First-principles data

Ni2Pd3Au [Cmmm] was studied in PET-OMat-S (machine-learned potential), where its mean atomic volume equals 14.4 Å³/atom.